First-principles data

YPd6Tl in Fm-3m
functional: r2SCAN meta-GGA
enthalpy of formation: -0.5 eV/atom